Formula  Symmetry  System  Theory  Remark  Overall energy of reaction per atom etched [eV]
CaF2(111)  -  reaction Ca* + 2 F* + Hhfac(g) → Ca vacancy + CaF(hfac)(g) + HF(g) at a top Ca atom (originally bonded to 7 F), 1.52 nm² cell  RPBE//r2SCAN+rVV10  r2SCAN+rVV10 missed its lab check on which materials etch  4.06
bulk AlF3  R-3c  etch reaction AlF3(s) + 3 HI(g) → AlI3(g) + 3 HF(g)  RPBE//r2SCAN+rVV10  only r2SCAN+rVV10 has a lab check's verdict  2.64
amorphous AlOF model  -  reaction Al* + 3 F* + CH3OH(g) → Al vacancy + AlF2(OCH3)(g) + HF(g) at a top Al atom (originally bonded to 4 F and 2 O), restructured surface, 1.39 nm² supercell  RPBE//r2SCAN+rVV10  r2SCAN+rVV10 missed its lab check on which materials etch; one site of one small amorphous model  3.56
(010) YF₃  -  reaction Y* + 3 F* + HNMe2(g) → Y vacancy + YF2(NMe2)(g) + HF(g) at a top Y atom (originally bonded to 8 F), 1.66 nm² supercell  r2SCAN+rVV10  this method missed its lab check on which materials etch  7.95
fluorinated (-111) surface of monoclinic HfO₂ with 18.3 F atoms per nm²  -  reaction Hf* + 4 F* + 4 Hhfac(g) → Hf vacancy + Hf(hfac)4(g) + 4 HF(g) at a top Hf atom (originally bonded to already come out onto the surface, 6.3 Å from its site, and has 6 F), restructured surface, 1.31 nm² supercell  HSE06-D3(BJ)//r2SCAN+rVV10  r2SCAN+rVV10 missed its lab check on which materials etch; the surface has many rebuilt forms, and lower ones may exist; the surface is metastable, as it has a lower form  2.12
bulk solid phase of NiCl₂  R-3m  etch reaction NiCl2(s) + 2 Hacac(g) → Ni(acac)2(g) + 2 HCl(g)  r2SCAN+rVV10  another spin state is close in energy  1.90
HfF4(100)  -  reaction Hf* + 4 F* + 2 SiCl4(g) → Hf vacancy + HfF2Cl2(g) + 2 SiFCl3(g) at a top Hf atom (originally bonded to 6 F), 1.52 nm² cell  r2SCAN+rVV10  this method missed its lab check on which materials etch  2.93
fluorinated α-Al2O3(0001), with 15.3 F per nm²  -  reaction Al* + 3 F* + en(g) → Al vacancy + AlF3(en)(g) (en = ethylenediamine) at a top Al atom (originally bonded to 3 O and 3 F), 1.37 nm² cell  ωB97M-V//r2SCAN+rVV10  not checked against measurements  2.57